{"compound": "tetragonal MoSi₂ (molybdenum disilicide)", "space_group": "I4/mmm, tetragonal", "system": "added Ge atom, kick-out configuration on an Si site", "method": "r²SCAN", "magnetic moment on the Ge atom [μ_B]": 0, "trace of the relaxation volume tensor [Å^3]": 21.3, "shortest germanium-silicon distance [Å]": 2.53, "shortest germanium-molybdenum distance [Å]": 2.57}